First-principles data

Ni₉TiSb₂ in P4/mmm, neutral vacancy on the nickel sublattice (V_Ni) (site 3 of 4), 48-atom cell, chemical potentials of the pure elements; PET-OMat-S (machine-learned potential); formation energy 0.52 eV
CrGaB2O6 in R-3, neutral Ga vacancy, 40-atom cell, from the pure elements; mBEEF (remark: doubtful: it includes the strain energy of another functional's geometry); formation energy 7.83 eV
NiCo₄Si₅ in P4/m, neutral antisite silicon on the cobalt sublattice (Si_Co), 30-atom cell, chemical potentials of the pure elements; HSE06 (remark: doubtful: it includes the strain energy of another functional's geometry); formation energy 3.53 eV
spinel copper cobaltite, neutral vacancy on the cobalt sublattice (V_Co), 28-atom cell, chemical potentials of the pure elements; PBEsol (remark: doubtful); formation energy 2.99 eV